Computed values

Formula, Symmetry, System, Method, Remark, Result
Ti2SbS, R3m, "As substituting for Sb, 1 in 16", GGA-PBEsol, -, substitution energy E_sub -0.49 eV
In6Ga2P3As5, "P1, No. 1", "neutral point defect V_As (site 2 of 5), 32-atom supercell, referenced to the pure elements", r²SCAN, -, formation energy 2.69 eV
Al5B2N7, "R3m, No. 160", -, GGA-PBEsol, -, incompressibility 225 GPa
(1 0 0)-oriented ZrTaSi surface, "P4/nmm, No. 129", film thickness 5.7 Å, r²SCAN+SOC, -, work function φ 4.02 eV
CsCuBr3, C2221, "Ag substituting for Cu, 1 in 8", MACE-MPA-0 (machine-learned potential), -, substitution energy E_sub 0.04 eV
(0 0 1)-oriented AgCu3 surface, "P4/nmm, No. 129", film thickness 13.7 Å, r²SCAN, -, mean NN distance 2.534 Å; film thickness measured between the outermost atomic centers 11.39 Å; shortest interatomic distance d_min 2.476 Å
(1 0 0)-oriented V10Mo surface, "C2/m, No. 12", film thickness 10.6 Å, HSE06, -, density of states N(E) averaged over approximately EF ± 0.2 eV 0.884 states/eV per atom
(1 1 0)-oriented MgFeIr2 surface, "Fm-3m, No. 225", film thickness 4.3 Å, PBEsol+SOC, -, magnetization M 0.62 μ_B/atom
LiSr3TaO6, "R-3c, No. 167", "point defect Cd_Li, 1 out of 4", HSE06, -, computed width of the largest electronic gap close to EF 3.672 eV; computed E_gap (HOMO-LUMO) 0.862 eV; total magnetization of the cell 1 μB; highest spin magnetic moment among all atomic sites 0.224 μB
AgNCO, "P21/m, No. 11", -, HSE06+D3(BJ), -, computed width of the largest electronic gap close to EF 3.332 eV; computed E_gap (HOMO-LUMO) 3.332 eV
Ni6BSi2, "P31m, No. 157", "neutral point defect V_Ni (13-fold site), 27-atom supercell, referenced to the pure elements", HSE06, doubtful: it includes the strain energy of another functional's geometry, formation energy 1.22 eV
Y5Sc3As7P, R3m, -, GGA-PBEsol, -, incompressibility 87 GPa